First-principles data

Ga5 Ir6 Ni1 (Immm, no. 71)
functional: r²SCAN
mean Bader effective charge Q_B of Ni: 0.41 e
mean Bader effective charge Q_B of Ir: -0.82 e
mean Bader effective charge Q_B of Ga: 0.91 e